With r²SCAN, we obtain for HfNbNi4Si4 (P4/mmm) a shear modulus of 86.5 GPa and a Young's modulus of elasticity of 227 GPa.